First-principles data

1. polar orthorhombic (Pca21) HfO2 with Sc on 6.25% of the cation sites and compensating vacancies on 1.56% of the O sites, (111) film at +2% biaxial strain, one quasi-random Hf30Sc2O63 cell, uniform polarization reversal with oxygen crossing the cation planes, through Pbcm: LDA (remark: the same calculation in r2SCAN+rVV10 missed its lab check; real films switch at far lower fields) intrinsic coercive field for forward switching, from the steepest slope of the energy path 20.5 MV/cm, intrinsic coercive field from the maximum slope of the switching path, backward 20.5 MV/cm
2. amorphous In-Ga-Zn oxide (In:Ga:Zn = 5:1:6), In atom (bonded to 5 O; 3.94 Å from the defect) at an O vacancy holding two H (charge +2; as one H on metal and a hydroxyl; the missing O was bonded to 4 Zn; nearest metals Zn at 1.9 Å, Zn at 1.9 Å, Zn at 2.0 Å, Zn at 2.0 Å and Ga at 3.6 Å): r²SCAN (remark: such values missed their lab check, which had only other elements; a learned potential made the glass) ¹¹⁵In NMR quadrupolar coupling parameter C_Q -210 MHz, electric-field-gradient (EFG) asymmetry η 0.67
3. hydroxylated MgO(111), with 13.1 bridging OH per nm², recoil ejection of Mg from the surface, individual trajectory of magnesium recoiling perpendicularly outward from 2.02 Å below the slab's highest atom, initial kinetic energy 22.13 eV, 6 Mg–O bonds to the surface, 0 K, 0.91 nm² cell: r2SCAN molecular dynamics normal translational energy E_n of Mg at time 85.83 fs 2.69 eV
4. cubic CoSi (P2₁3, cubic), B20 structure, tensile strain along [100] with all other stress components zero: r²SCAN true stress σ at a tensile strain of 30% 18.9 GPa
5. methyl-terminated OSG (SiCOH) with Me/Si ≈ 0.33 (Si₃₀C₁₀O₅₅H₃₀ cell), reaction Si-O + CH3OH → Si-OCH3 + H-O of one molecule with one Si-O bond, precursor complex at one typical site, r(Si–O) = 1.64 Å, first shell of attacked Si: 3 O + 1 C, of leaving O: 2 Si, θ(Si–O–Si) = 132°: r2SCAN+rVV10 (remark: the glass is a bond-switching model) Si···O separation of the attacked centre and the leaving atom 1.64 angstrom, Si(attacked)–O(molecule) distance 5.06 angstrom, separation of the migrating hydrogen from the molecule-derived oxygen 0.97 angstrom, distance between the leaving O and the transferred H 4.58 angstrom
6. Q³ α-cristobalite SiO₂(101) surface (4.9 SiOH nm⁻²), band of the antisymmetric C-H stretch of CH3 bonded to Si (6 modes per cell) at the reacting site before the step O-SiMe3* + [AlMe2(OiPr)]2 → O-Al2Me3(OiPr)2* + SiMe4 (earlier: SiMe3(NMe2) binds at O-H and loses NMe2 as HNMe2), in-plane cell area of 1.6 nm²: GGA-PBEsol (remark: not checked against measurements; rough, from few k-points) in-plane IR intensity per cell (x + y) 15 km/mol
7. amorphous InGaZnO₄ surface model (OH coverage = 6.9 nm⁻²), band of the bend of OH bonded to two Zn (one mode per cell) at the reacting site after the step O-H* + O-SiH3* → (O)2SiH2* + H2 (earlier: SiH3(NiPr2) binds at O-H and loses NiPr2 as HNiPr2), in-plane cell area of 1.2 nm²: GGA-PBEsol (remark: such values missed their lab check in r2SCAN+rVV10; one small patch, and a learned potential made the glass; the product may have lower forms) harmonic wavenumber 749 cm-1
8. gaseous VEt3(OH), name: triethyl(hydroxo)vanadium: ωB97X-D3(BJ) net atomic charge of vanadium in the Hirshfeld scheme 0.46 e, least positive Hirshfeld charge on one ethyl ligand -0.10 e, most positive Hirshfeld charge on one ethyl ligand -0.08 e, Hirshfeld charge on the hydroxyl group -0.17 e, Hirshfeld atomic spin population of vanadium 1.00, lowest Hirshfeld spin population on one ethyl ligand -0.02
9. bcc Mo Σ19 (116)[11̄0] symmetric tilt grain boundary containing Ga, solute on the Mo site 1.9 Å away from the interface plane, boundary area of 0.61 nm² per solute atom: r²SCAN (remark: this method missed its lab check) solute segregation energy, referenced to a substitutional site in bulk Mo (negative values favour segregation) -0.34 eV
10. otherwise clean Si(001)-2×1, with one P atom in the nearest like top site that isn't bonded to the site, reaction SiH2Cl* → SiHCl* + H* (decomposition of an adsorbed fragment; the group's H moves to a surface Si atom that is three or more bonds from its site, and its Si atom bonds to a surface Si atom that is two bonds from its site) at the two atoms of one dimer (Si-SiH2Cl and Si-Cl), 2.36 nm² cell: transition-state theory on HSE06-D3(BJ)//r2SCAN+rVV10 (remark: r2SCAN+rVV10 missed its lab check on barriers; a bare dimer is flat rather than buckled in some state; a lower path may exist; its electronic state is in doubt; the reference surface relaxed to a lower form) log10[k(400 °C)/s⁻¹] 4.5, log10[k(600 °C)/s⁻¹] 6.4, log10[k(800 °C)/s⁻¹] 7.6, log10[k(1000 °C)/s⁻¹] 8.4
11. hydroxyl-terminated hexagonal La₂O₃(0001) with a surface OH density of 10.0 nm⁻², W atom (in F5W; bonded to 5 F, and to 2 O of the surface) of the adsorbed product of the step O-H* + WF6 → O-WF5* + HF, θ = 0.83 nm⁻²: r2SCAN ΔSCF on r2SCAN+rVV10 geometries (remark: not checked against measurements; one of several forms of this termination; the surface is metastable, as it has a lower form; the product may have lower forms; a little less sure, as it converged slowly; less sure for a transition metal in a compound) ΔE_B(W 4f7/2) relative to W bound to 6 F in WF₆(g) -6.24 eV, screening term in ΔE_B(W 4f7/2) relative to W bound to 6 F in WF₆(g) -1.99 eV
12. tetragonal BaTiO3 (P4mm), Nb on Ba's site: r2SCAN with HSE06 band edges (remark: the perfect host is probably unstable at 0 K; a further charge may be stable) maximum stable charge state 3 e